Computed values

| Formula | Symmetry | Method | Remark | Bulk modulus K [GPa] |
|---|---|---|---|---|
| CHf₆NO | P312 | PBEsol | - | 183 |
| Hg₂Mg₃S₂Te₃ | R3m | PET-OMat-S (machine-learned potential) | - | 38 |
| Cd₇Te₈Zn | P3m1 | Stillinger-Weber (force field) | - | 44 |
| HfCoGe | P4/nmm | PBEsol | - | 174 |
| AuNb₆Rh | Pm-3 | PBEsol | - | 211 |
| HfPdSi | P-62m | PET-OMAD-S (machine-learned potential) | - | 163 |
| Al₃AsP₂ | Imm2 | GFN1-xTB (tight binding) | - | 69 |
| CoIr₃W₂ | R-3m | SevenNet-0 (machine-learned potential) | not the ground state | 330 |